Calculated properties

A neutral N self-interstitial (N_{i}) in CdGeNAs (P3m1) (36-atom cell) was studied in DFT-PBE, where its displacement d_max of the most displaced host atom equals 0.866 Å. A neutral S self-interstitial (S_{i}) in ordered MoS0.75Se1.25 (P3m1) (36-atom cell) was studied in r2SCAN+D3(BJ), where its displacement d_max of the most displaced host atom equals 1.514 Å. The neutral H interstitial (H_{i}) in ordered Mg0.5Zn0.5Se (R-3m) (28-atom cell) was studied in DFT-r2SCAN, where its displacement d_max of the most displaced host atom equals 0.378 Å. A neutral O vacancy defect (v_{O}) (next to 1 W) in ordered W0.5Mo0.5O3 (P4cc) (32-atom cell) was studied in DFT-PBEsol (remark: doubtful: the cell's symmetry or starting geometry may have kept it from a lower structure), where its displacement d_max of the most displaced host atom equals 0.542 Å. The neutral H interstitial (H_{i}) in HfGeSi2O8 (Pmm2) (24-atom cell) was studied in DFT-PBEsol, where its displacement d_max of the most displaced host atom equals 0.182 Å. A neutral Sn self-interstitial (Sn_{i}) in atokite (Pd3Sn) (32-atom cell) was studied in DFT-PBE, where its displacement d_max of the most displaced host atom equals 0.655 Å. Within DFT-r2SCAN, a neutral Mg vacancy defect (v_{Mg}) (site 1 of 2) in Mg2Y Laves phase (36-atom cell) is found to have a displacement d_max of the most displaced host atom of 0.060 Å. The neutral H interstitial (H_{i}) in Ga3Al2BAsSb5 (P1) (24-atom cell) was studied in DFT (LDA), where its displacement d_max of the most displaced host atom equals 0.553 Å. Within DFT-PBEsol, a neutral O interstitial in HfZrO4 (Cmmm) (24-atom cell) is found to have a displacement d_max of the most displaced host atom of 0.711 Å. A neutral O vacancy (next to 1 W) in WO3 (P4/nmm) (32-atom cell) was studied in DFT-PBEsol, where its displacement d_max of the most displaced host atom equals 0.367 Å. The neutral Li interstitial (Li_{i}) in willemite-II silicon nitride (I-43d) (28-atom cell) was studied in DFT-r2SCAN, where its displacement d_max of the most displaced host atom equals 0.339 Å. A neutral Nb self-interstitial (Nb_{i}) in Nb5Se4 (I4/m) (27-atom cell) was studied in DFT-PBEsol, where its displacement d_max of the most displaced host atom equals 0.262 Å. The neutral H interstitial (H_{i}) in ordered Mg0.25Zn0.75O (P3m1) (32-atom cell) was studied in DFT-PBEsol, where its displacement d_max of the most displaced host atom equals 0.785 Å. The neutral B interstitial (B_{i}) in L10 VIr (under +0.75% of biaxial strain in the (001) plane, 32-atom cell) was studied in DFT-PBEsol, where its displacement d_max of the most displaced host atom equals 0.361 Å. Within DFT-PBEsol, a neutral Sr interstitial in SrPd2Ge2 (I4/mmm) (25-atom cell) is found to have a displacement d_max of the most displaced host atom of 1.387 Å. A neutral Si self-interstitial (Si_{i}) in Zr6Co4GeSi5 (Cm) (48-atom cell) was studied in DFT-PBEsol, where its displacement d_max of the most displaced host atom equals 0.501 Å.